DFT results

At the r2SCAN0 level, Y₈Al₇SbO₂₄ [P1̄] shows a density ρ of 5.50 g/cm³ and a formation energy ΔE_cp relative to the most competing phases of 125 meV/atom.
At the r2SCAN level, SrHfP₂ [R3̄m] shows a density ρ of 6.00 g/cm³, a formation energy ΔE_cp relative to the most competing phases of -55 meV/atom, a cohesive energy E_c of 5.16 eV per atom and a density of states at the Fermi level of 0.09 per eV per atom.